We ran RPBE-D3//r2SCAN+rVV10 on GaMe3 adsorbed on amorphous HfO2 with 6.7 OH per nm² (undissociated, 0.84 molecules/nm²) (remark: not checked against measurements; one small patch, and a learned potential made the glass) and found that its adsorption energy E_ads (negative = exothermic) is -0.88 eV. When PF3 adsorbed on Ru(0001) precovered with 2.5 I per nm² (1.59 nm² cell) is calculated with r2SCAN+rVV10//rev-vdW-DF2 (remark: the same calculation in rev-vdW-DF2 missed its lab check on clean surfaces; the layer rearranges into a lower form than its reference; the search may have missed a lower arrangement of the layer), the E_ads (negative if bound) is -2.30 eV. We ran r2SCAN+rVV10 on Si(nPr)(OMe)3 adsorbed on amorphous SiO2 with 4.1 Si-CH3 per nm² (undissociated, 0.69 molecules/nm²) (remark: not checked against measurements; one small patch, and a learned potential made the glass) and found that its adsorption energy E_ads (negative = exothermic) is -0.72 eV. We ran r2SCAN+rVV10 on atomic O adsorbed on amorphous Al2O3 with 7.2 F per nm² (areal density of adsorbates: 0.90 nm⁻²) (remark: not checked against measurements; one small patch, and a learned potential made the glass; the surface is metastable, as it has a lower form; a bond of the surface opens) and found that its adsorption energy E_ads (negative = exothermic) is -2.16 eV and its E_ads (vs. ½ O2) is 0.67 eV. When (3-aminopropyl)triethoxysilane adsorbed on bare Cu(111) (undissociated, 0.67 molecules/nm²) is calculated with r2SCAN+rVV10 (remark: this method missed its lab check), the adsorption energy E_ads (negative = exothermic) is -1.86 eV. When CF2 adsorbed on Si(111), with one CH3 on each top Si atom (coverage 0.87 per nm², intact) is calculated with r2SCAN+rVV10 (remark: not checked against measurements; at best metastable, as a reacted form is lower in r2SCAN+rVV10), the adsorption energy E_ads (negative = exothermic) is -0.16 eV. When BuPO3H2 adsorbed on bare Co(0001) (undissociated, 0.68 molecules/nm²) is calculated with rev-vdW-DF2 (remark: the same calculation in r2SCAN+rVV10 missed its lab check), the adsorption energy E_ads (negative = exothermic) is -1.27 eV. We ran r2SCAN+rVV10 on clean RuAl(110) with adsorbed MoO2Cl2 (undissociated, 1.00 molecules/nm²) (remark: this method missed its lab check; partly dissociated, with a bond stretched by over 18%; at best metastable, as a reacted form is lower in r2SCAN+rVV10) and found that its adsorption energy E_ads (negative = exothermic) is -3.25 eV. We ran rev-vdW-DF2//r2SCAN+rVV10 on EtSH adsorbed on a free monolayer of MoS2 (undissociated, 0.72 molecules/nm²) (remark: not checked against measurements) and found that its adsorption energy E_ads (negative = exothermic) is -0.33 eV. When PH3 adsorbed on OH-terminated amorphous InGaZnO4 (6.9 OH nm⁻²) (undissociated, 0.86 molecules/nm²) is calculated with ωB97M-V//r2SCAN+rVV10 (remark: not checked against measurements; one small patch, and a learned potential made the glass; the surface is metastable, as it has a lower form), the adsorption energy E_ads (negative = exothermic) is -0.46 eV. We ran HSE06-D3//r2SCAN+rVV10 on Cl2 adsorbate on hydroxylated hexagonal wurtzite ZnO(10-10) with surface densities of 3.0 nm⁻² terminal OH, 3.0 nm⁻² bridging OH and 3.0 nm⁻² H2O (undissociated, 0.75 molecules/nm²) (remark: not checked against measurements) and found that its adsorption energy E_ads (negative = exothermic) is -0.34 eV. We ran RPBE-D3//r2SCAN+rVV10 on EtSH adsorbed on bare Ge(100), with buckled dimers (p(2×2)) (undissociated, 0.78 molecules/nm²) (remark: the same calculation in r2SCAN+rVV10 missed its lab check) and found that its adsorption energy E_ads (negative = exothermic) is -0.89 eV.